Simulation summary

PrZn3As3 [P63/mmc]
functional: r²SCAN
density: 6.00 g/cm³
energy above competing phases: -14 meV/atom

TiSnS3 [Pnma]
functional: PBEsol
density: 4.25 g/cm³

La8Ni2Sb5 [P1], no spin
functional: r²SCAN
density: 6.63 g/cm³
cohesive energy: 4.63 eV/atom
states at Fermi level: 0.67 per eV per atom

ordered Hf0.5Zr0.5Si2 [I-4m2]
functional: r²SCAN
density: 6.42 g/cm³
energy above competing phases: 5 meV/atom
cohesive energy: 5.73 eV/atom
states at Fermi level: 0.22 per eV per atom

CuFeSiO4 [I-4]
functional: r²SCAN+U
density: 4.08 g/cm³
energy above competing phases: 137 meV/atom

Fe3GeTe2 [P63/mmc]
functional: PBE
density: 6.75 g/cm³
energy above competing phases: 21 meV/atom
cohesive energy: 4.01 eV/atom
states at Fermi level: 0.54 per eV per atom
experiment: density 7.3 g/cm³ (hexagonal, calculated from X-ray cell)

Ba2NiCoO6 [R-3m]
functional: r²SCAN
density: 6.44 g/cm³
energy above competing phases: 81 meV/atom
cohesive energy: 4.97 eV/atom

LiCuFe2Te2S2 [P2221]
functional: r²SCAN
density: 4.60 g/cm³
cohesive energy: 3.64 eV/atom

BaZrF6 [Fm-3m]
functional: r²SCAN
density: 2.89 g/cm³
energy above competing phases: 82 meV/atom
cohesive energy: 5.70 eV/atom

Pb5S2I6 [C2/m]
functional: r²SCAN+rVV10
density: 6.65 g/cm³
energy above competing phases: -2 meV/atom
cohesive energy: 3.06 eV/atom
experiment: density 6.61 g/cm³ (monoclinic)

MnGeO4 [I41md]
functional: r²SCAN
density: 5.73 g/cm³
energy above competing phases: 6 meV/atom
cohesive energy: 4.98 eV/atom

LuMgNiAl3 [Cmcm]
functional: PBE
density: 5.27 g/cm³
cohesive energy: 3.91 eV/atom
states at Fermi level: 0.36 per eV per atom

LuPt3B2 [P6/mmm]
functional: r²SCAN
density: 15.61 g/cm³
energy above competing phases: 241 meV/atom
cohesive energy: 6.20 eV/atom
states at Fermi level: 0.51 per eV per atom

K3LuCl6 [P-31c]
functional: PBE
density: 2.38 g/cm³
energy above competing phases: -27 meV/atom
cohesive energy: 3.70 eV/atom

Li2FeCrO4 [C2/c]
functional: PBE
density: 4.28 g/cm³
energy above competing phases: 15 meV/atom
cohesive energy: 4.91 eV/atom

RbSnICl2 [Pnma]
functional: r²SCAN+rVV10
density: 3.91 g/cm³
cohesive energy: 3.12 eV/atom

Mn(CN)2 [P42nm]
functional: r²SCAN
density: 1.58 g/cm³
energy above competing phases: 370 meV/atom
cohesive energy: 5.49 eV/atom

GdAg4Zn [F-43m]
functional: r²SCAN
density: 9.28 g/cm³
energy above competing phases: 94 meV/atom
cohesive energy: 2.93 eV/atom
states at Fermi level: 0.42 per eV per atom

Fe2RhAl2 [I4/mmm]
functional: r²SCAN
density: 7.00 g/cm³
energy above competing phases: 25 meV/atom
cohesive energy: 4.97 eV/atom
states at Fermi level: 0.52 per eV per atom

K2Mn2HF5 [P4/mmm]
functional: r²SCAN+U
density: 3.32 g/cm³

fcc Pr [Fm-3m]
functional: r²SCAN
density: 6.39 g/cm³
energy above competing phases: 11 meV/atom
states at Fermi level: 1.48 per eV per atom
experiment: density 6.805 g/cm³ (β (fcc), X-ray diffraction)

Li5Fe3O8 [F222]
functional: r²SCAN+U
density: 3.96 g/cm³
energy above competing phases: 19 meV/atom
states at Fermi level: 0.07 per eV per atom

RuInGa2 [P42/mnm]
functional: r²SCAN
density: 7.80 g/cm³
energy above competing phases: 55 meV/atom
cohesive energy: 3.88 eV/atom
states at Fermi level: 0.05 per eV per atom

Rb2CaNiF6 [P4/mmm]
functional: r²SCAN+U
density: 4.08 g/cm³
energy above competing phases: 24 meV/atom

CH3SI [P21]
functional: rev-vdW-DF2
density: 2.84 g/cm³

CuAlO2 [I-4m2]
functional: r²SCAN
density: 4.08 g/cm³
energy above competing phases: 156 meV/atom
cohesive energy: 5.42 eV/atom
experiment: CuAlO2 (delafossite, R-3m): density 5.06 g/cm³

CoThI4Br2 [C2]
functional: r²SCAN+U
density: 4.82 g/cm³
energy above competing phases: 36 meV/atom

Ta5Nb5B7C3 [Amm2]
functional: PBE
density: 10.70 g/cm³
energy above competing phases: 32 meV/atom
cohesive energy: 7.87 eV/atom
states at Fermi level: 0.27 per eV per atom

Li3Si [R-3m]
functional: PBE
density: 1.40 g/cm³
energy above competing phases: 0 meV/atom
cohesive energy: 2.61 eV/atom
states at Fermi level: 0.15 per eV per atom

ordered Ba0.5Sr0.5TcO3 [Fm-3m]
functional: r²SCAN
density: 6.71 g/cm³
energy above competing phases: 11 meV/atom
cohesive energy: 5.75 eV/atom

CaB2O2(OH)4 [C2/c]
functional: r²SCAN+rVV10
density: 2.58 g/cm³
energy above competing phases: 6 meV/atom
cohesive energy: 5.28 eV/atom
experiment: density 2.54 g/cm³ (vimsite)

TeO3 [R-3c]
functional: r²SCAN
density: 6.32 g/cm³
energy above competing phases: -52 meV/atom
cohesive energy: 3.63 eV/atom
experiment: density 5.07 g/cm³